{"compound": "Fe5Sn", "space_group": "C2/m", "system": "(21-1) surface plane", "method": "r²SCAN", "surface energy per unit area [J/m2]": 1.84}
{"compound": "LaInS3", "space_group": "Pnma", "system": "(100) surface", "method": "r²SCAN", "surface energy per unit area [J/m2]": 0.48}
{"compound": "BaPd3Sb", "space_group": "Imma", "system": "(011) surface plane", "method": "r²SCAN+rVV10", "surface energy per unit area [J/m2]": 0.92}
{"compound": "Pd2Ag2Al", "space_group": "I4/mmm", "system": "(107) surface plane", "method": "GGA-PBEsol", "surface energy per unit area [J/m2]": 1.41}
{"compound": "Gd2ZrN3", "space_group": "P-3m1", "system": "(10-12) surface plane", "method": "r²SCAN", "surface energy per unit area [J/m2]": 1.19}
{"compound": "KGa(SO4)2", "space_group": "C2/m", "system": "(001) surface", "method": "r²SCAN", "surface energy per unit area [J/m2]": 0.34}
{"compound": "CaCuSn3", "space_group": "I4mm", "system": "(100) surface plane", "method": "r²SCAN", "surface energy per unit area [J/m2]": 0.45}
{"compound": "Nb5W3", "space_group": "R-3m", "system": "(01-18) surface", "method": "r²SCAN", "surface energy per unit area [J/m2]": 2.66}
{"compound": "stibnite-type BiSbSe3", "system": "(201) surface plane", "method": "r²SCAN+rVV10", "surface energy per unit area [J/m2]": 0.30}
{"compound": "ScHf4TaGe4", "space_group": "P4/m", "system": "(121) surface plane", "method": "GGA-PBEsol", "surface energy per unit area [J/m2]": 1.84}
{"compound": "CoNi7Si8", "space_group": "P-1", "system": "(110) surface plane, nonmagnetic calculation", "method": "r²SCAN", "surface energy per unit area [J/m2]": 2.04}
{"compound": "YBiO3", "space_group": "R3c", "system": "(10-10) surface plane", "method": "r²SCAN", "surface energy per unit area [J/m2]": 0.95}
{"compound": "ScPd2In2", "space_group": "P-3m1", "system": "(0001) surface plane", "method": "r²SCAN", "surface energy per unit area [J/m2]": 1.07}
{"compound": "P2-NaCoO2", "system": "(20-21) surface plane, nonmagnetic calculation", "method": "r²SCAN", "remark": "may be polar", "surface energy per unit area [J/m2]": 1.55}
{"compound": "sodalite-type Sr4Al6O12Se", "system": "(110) surface plane", "method": "r²SCAN", "surface energy per unit area [J/m2]": 1.32}
{"compound": "CuMgP2O7", "space_group": "P-1", "system": "(100) surface", "method": "r²SCAN+U+rVV10", "surface energy per unit area [J/m2]": 0.86}
{"compound": "Ce2Y2O7", "space_group": "Fd-3m", "system": "(110) surface", "method": "r²SCAN", "surface energy per unit area [J/m2]": 0.89}
{"compound": "Hf8N5", "space_group": "P-4m2", "system": "(100) surface plane", "method": "r²SCAN", "surface energy per unit area [J/m2]": 1.78}
{"compound": "SrLaNi8B2", "space_group": "P6/mmm", "system": "(0001) surface plane, nonmagnetic calculation", "method": "LDA", "surface energy per unit area [J/m2]": 2.08}
{"compound": "BiCu16Al15Se16S16", "space_group": "C2", "system": "(20-3) surface plane", "method": "r²SCAN", "surface energy per unit area [J/m2]": 0.49}
{"compound": "Cs2HgSiTe4", "space_group": "I-42m", "system": "(101) surface", "method": "r²SCAN+rVV10", "surface energy per unit area [J/m2]": 0.34}
{"compound": "Zr5BBi3", "space_group": "P63/mcm", "system": "(11-20) surface plane", "method": "r²SCAN", "surface energy per unit area [J/m2]": 1.03}
{"compound": "Mn3WO6", "space_group": "R-3", "system": "(10-10) surface plane", "method": "r²SCAN", "surface energy per unit area [J/m2]": 1.07}
{"compound": "Zn4Te3Se", "space_group": "I-42m", "system": "(001) surface plane", "method": "r²SCAN+rVV10", "surface energy per unit area [J/m2]": 0.60}
{"compound": "CaLaGa3OS6", "space_group": "Cmm2", "system": "(221) surface plane", "method": "r²SCAN", "surface energy per unit area [J/m2]": 0.63}
{"compound": "ZrPtZn5", "space_group": "P4/mmm", "system": "(001) surface", "method": "r²SCAN", "surface energy per unit area [J/m2]": 1.37}
{"compound": "In7TaSe20", "space_group": "P1", "system": "(100) surface", "method": "r²SCAN+rVV10", "surface energy per unit area [J/m2]": 0.20}
{"compound": "MoSI", "space_group": "F-43m", "system": "(311) surface plane", "method": "r²SCAN", "remark": "may be polar", "surface energy per unit area [J/m2]": 0.44}
{"compound": "alpha-Ta5Si3", "space_group": "I4/mcm", "system": "(112) surface plane", "method": "r²SCAN", "surface energy per unit area [J/m2]": 2.55}
{"compound": "W3Re", "space_group": "Fm-3m", "system": "(110) surface", "method": "r²SCAN", "surface energy per unit area [J/m2]": 3.35}
{"compound": "Ba8Sr8Ti15SnO48", "space_group": "I4mm", "system": "(110) surface plane", "method": "r²SCAN", "surface energy per unit area [J/m2]": 1.17}
{"compound": "FeIr5", "space_group": "Cmmm", "system": "(111) surface plane", "method": "r²SCAN", "surface energy per unit area [J/m2]": 2.78}